Calculated properties

With RPBE, we obtain for Mn3Ge (Pm-3m) a net magnetization of 1.6 μB per atom. Measurements on Mn3Ge (D0_22, I4/mmm) find a saturation moment per atom of 0.23 μB (298 K, composition Mn3.4Ge). Calculations on NiBrI (#160) with rev-vdW-DF2 yield a net magnetization of 0.0 μB per atom. Calculations on Li<sub>2</sub>Co<sub>3</sub>Ni<sub>3</sub>C<sub>2</sub> (#115) (at the lattice parameters of Mg<sub>2</sub>Co<sub>3</sub>Ni<sub>3</sub>C<sub>2</sub>) with r²SCAN yield a net magnetization of 0.6 μB per atom. With PBEsol+U, we obtain for La<sub>2</sub>MnSnO<sub>6</sub> (#225) (10 GPa) a net magnetization of 0.5 μB per atom.